crystal & symmetry & method & result \\
\hline
C₁₃H₁₈N₂O₄ & P1̄ & r2SCAN+rVV10 & energy above hull (E_hull) 116 meV atom⁻¹; cohesion energy 4.76 eV atom⁻¹; D_calc 1.33 g/cm³ \\
La₁₀NiSb₅ & Pmc2₁ & r2SCAN+rVV10 & net magnetization 0.1 Bohr magnetons per atom \\
Y₂Ru₃Al & P6₃/mmc & DFT (r2SCAN) & V_zz(Y) 0.67 ×10²¹ V/m²; Y quadrupolar asymmetry parameter η_Q 0.00; V_zz(Ru) -6.14 ×10²¹ V/m²; Ru quadrupolar asymmetry parameter η_Q 0.80; Ru quadrupolar coupling constant C_Q (absolute value) 68.3 MHz; highest zero-field quadrupole resonance frequency of the Ru nuclei 18.7 MHz \\
Zr3Ni2Ru & P4/mmm & DFT (r2SCAN) & atomic volume 17 A^3/atom \\
La₃Ni₂Ag₂Si₄ & Immm & DFT (r2SCAN) & absorption cross section per unit volume of a small sphere in water from 400 to 700 nm 17 μm²/μm³; absorption cross section per unit volume of a small sphere in water from 700 to 1350 nm 8.7 μm²/μm³ \\
C4N4S3 & Pbcn & r2SCAN+rVV10 & nearest-neighbour C–N distance 1.16 Å; minimum C–C interatomic distance 1.40 Å; nearest-neighbour N–S distance 1.57 Å \\
K₆CuF₁₂ & R3̄ & DFT (r2SCAN) & electron DOS effective mass 4.8 m_e; effective density of states in the conduction band at 300 K 2.6e+20 cm⁻³; gap to the next-higher conduction band in the same spin channel 0.05 eV; density of states effective mass of holes 21 m_e; effective density of states at the valence band edge at 300 K 2.5e+21 cm⁻³; valence-band separation E_v1 − E_v2 within the VBM spin channel 0.00 eV \\
Sn3Se2S2 & C2/m & r2SCAN+rVV10 & elastic constant C46 -3.8 GPa \\
BiInSn2S5 & Cmc21 & r2SCAN shifted to the HSE06 gap + spin-orbit coupling & calculated blueshift of the absorption onset from the bandgap 0.06 eV; optical absorption edge at 10 μm⁻¹ (direct transitions only) 1.92 eV; optical absorption coefficient for vertical transitions at a wavelength of 589 nm 19 per μm; theoretical maximum power conversion efficiency of a 0.5 μm thick solar cell from direct absorption 31.2 % \\
SrBeNpN3 & P21/m & DFT (r2SCAN) & average Sr Bader charge 1.52 e; average Be Bader charge 1.70 e; average Np Bader charge 2.22 e; average N Bader charge -1.81 e \\
Ti₂Mn₃Al & P6₃/mmc & DFT (r2SCAN) & real relative permittivity (n² − k²) at 633 nm -1.1; absorptive part ε_2 of the complex permittivity for 633 nm light 26 \\
AgSbCl₄ & C2/c & r2SCAN+rVV10 & energy above hull (E_hull) 43 meV atom⁻¹; cohesion energy 2.78 eV atom⁻¹; D_calc 3.94 g/cm³; E_form (SOC) -0.907 eV atom⁻¹ \\
KGdMgTe₃ & Cmcm & r2SCAN+rVV10 & largest sphere-integrated spin magnetisation 7.03 μB; relative energy of the lowest-lying non-altermagnetic spin structure (lowest altermagnet taken as zero) -1.0 meV per magnetic atom \\
Cs2SrPbSb2 & Ibam & r2SCAN+rVV10 & average QTAIM atomic volume of Cs 45.0 Å3; average QTAIM atomic volume of Sr 23.1 Å3; average QTAIM atomic volume of Pb 34.5 Å3; average QTAIM atomic volume of Sb 59.2 Å3 \\
FeAu₄ & I4/m & DFT (r2SCAN) & unsigned on-site spin magnetic moment (Fe, w/ SOC) 3.38 μB \\
Sc₂NiIr & P4/mmm & DFT (r2SCAN) & ρλ product along the least favorable axis 14.4 ×10⁻¹⁶ Ω m² \\
Li₇NpO₆ & R3 & r2SCAN+U & spin splitting between the valence band edges 1.43 eV; energy separation between the spin-up and spin-down conduction band minima 0.62 eV \\
TlIn2Ga3I6 & C2/m & r2SCAN+rVV10 & nearest-neighbour Ga–I distance 3.26 Å; nearest-neighbour In–I distance 3.42 Å; nearest-neighbour Tl–I distance 3.45 Å \\
PtAg₃ & C2/m & DFT (r2SCAN) & unscreened free-electron (Drude) plasma energy 6.68 eV; smallest eigenvalue of the unscreened plasma frequency tensor 6.22 eV; plasmonic quality factor −ε_1/ε_2 at 633 nm 0.55; α_s (opaque sample) 32 %; visible light transmittance of a 10 nm film 32 %; bandwidth of hyperbolic dispersion 0.00 eV \\
Zr₃GeC & Cmcm & DFT (r2SCAN) & Zr 4d PDOS per atom integrated over occupied states 3.0; barycentre of the filled part of the Zr 4d band referenced to the Fermi energy -2.05 eV; Ge 4s PDOS per atom integrated over occupied states 1.4; barycentre of the filled part of the Ge 4s band referenced to the Fermi energy -8.75 eV; Ge 4p PDOS per atom integrated over occupied states 3.1; barycentre of the filled part of the Ge 4p band referenced to the Fermi energy -2.58 eV \\
C18H10F2N2O4 & P21/c & r2SCAN+rVV10 & V_zz(N) -8.04 ×10²¹ V/m²; N quadrupolar asymmetry parameter η_Q 0.29; N quadrupolar coupling constant C_Q (absolute value) 3.97 MHz; highest zero-field quadrupole resonance frequency of the N nuclei 3.26 MHz; V_zz(F) 28.5 ×10²¹ V/m²; F quadrupolar asymmetry parameter η_Q 0.14 \\
LiAsSeS & Pm & hybrid DFT (HSE06) & calculated E_gap 0.5 eV \\
Na₂Sc₂PaSe₆ & C2/m & r2SCAN+rVV10 & atomic volume 26 A^3/atom \\
Fe₃PdP₈ & P2/m & DFT (r2SCAN) & Fe 3d PDOS per atom integrated over occupied states 7.0; barycentre of the filled part of the Fe 3d band referenced to the Fermi energy -2.22 eV; Pd 4d PDOS per atom integrated over occupied states 8.9; barycentre of the filled part of the Pd 4d band referenced to the Fermi energy -4.85 eV; P 3p PDOS per atom integrated over occupied states 3.4; barycentre of the filled part of the P 3p band referenced to the Fermi energy -4.41 eV \\